Task: estimate the r2SCAN result for monoclinic ZnSn2As3(0 2 1) surface (Cc).
Answer: surface energy 0.3 J/m²

Q: What does r2SCAN give for the (21-31) surface of Y2Ti2Co15 (R-3m)?
A: The surface energy is 2.2 J/m².

Q: What does r2SCAN give for cubic BaOs4Sb12(1 0 0) surface (Im-3)?
A: The surface energy is 0.9 J/m².

Q: What does r2SCAN+rVV10 give for hexagonal Sc5As4Te(10-13) surface (P63/mmc)?
A: The surface energy is 1.5 J/m².

Q: What does r2SCAN give for rhombohedral W6Mo(11-20) surface (R-3)?
A: The surface energy is 3.6 J/m².

Q: What does RPBE give for hexagonal HoMn6Sn4Ge2(0001) surface (P6/mmm)?
A: The surface energy is 0.8 J/m².

Q: What does r2SCAN give for the (310) surface of Mg2ZnS3 (Cmc21)?
A: The surface energy is 0.6 J/m².

Q: What does r2SCAN+rVV10 give for tetragonal ZnBe4Te5(1 2 0) surface (I-4)?
A: The surface energy is 0.6 J/m².

Task: estimate the r2SCAN result for triclinic CaPb15Tm8Sb8O48(0 1 1) surface (P1).
Answer: surface energy 0.8 J/m²

Task: estimate the r2SCAN result for tetragonal ScNiC2(1 1 2) surface (P4/nmm) (treated as non-magnetic).
Answer: surface energy 1.7 J/m²

Q: What does r2SCAN give for orthorhombic Nb3GaSi(0 2 1) surface (Cmmm)?
A: The surface energy is 2.5 J/m².

Q: What does r2SCAN give for orthorhombic Sr3In2P4(1 0 0) surface (Pnnm)?
A: The surface energy is 0.6 J/m².

Task: estimate the r2SCAN result for tetragonal LaAu4(1 0 0) surface (I4/mmm).
Answer: surface energy 0.9 J/m²

Task: estimate the r2SCAN result for the (11-23) surface of hcp Hf (P63/mmc).
Answer: surface energy 2.2 J/m²

Task: estimate the r2SCAN+rVV10 result for triclinic Ni7PtSi8(1 0 -1) surface (P-1) (treated as non-magnetic).
Answer: surface energy 2.1 J/m²

Q: What does r2SCAN give for tetragonal Zr4PdSi(3 3 2) surface (P4/mcc)?
A: The surface energy is 1.9 J/m².

Task: estimate the r2SCAN result for MgCu2 Laves phase(1 1 1) surface.
Answer: surface energy 1.4 J/m²

Task: estimate the PBEsol result for C14 Laves phase ZrTc2(11-21) surface.
Answer: surface energy 2.9 J/m²

Q: What does r2SCAN give for the (001) surface of HfMoAl (Cmcm)?
A: The surface energy is 2.2 J/m².

Q: What does r2SCAN+rVV10 give for the (100) surface of La3SnC (Pm-3m)?
A: The surface energy is 0.9 J/m².

Q: What does r2SCAN give for the (110) surface of Co3B (Pnma)?
A: The surface energy is 2.5 J/m².

Q: What does r2SCAN+rVV10 give for orthorhombic In5As3S3(0 1 0) surface (Pmm2)?
A: The surface energy is 0.7 J/m².

Task: estimate the r2SCAN+rVV10 result for orthorhombic AgInTeSe(1 0 2) surface (I212121).
Answer: surface energy 0.4 J/m²

Q: What does r2SCAN give for cubic Ni3Ga7(1 1 1) surface (Im-3m) (treated as non-magnetic)?
A: The surface energy is 1.2 J/m².